r²SCAN gives SnGe3O8 (C2/m) (+2% uniaxial strain along [100]) a conduction-band effective mass of 0.24 m0.

GGA-PBEsol gives Sn2Cd2S3Se (Pmm2) a conduction-band effective mass of 0.46 m0.

r2SCAN+rVV10 gives C14H12Ag2F6N4S4 (P-1) a conduction-band effective mass of 2.22 m0.

mBJ predicts that MgNbVO6 (Cm) (remark: doubtful) has a conduction-band effective mass of 2.44 m0.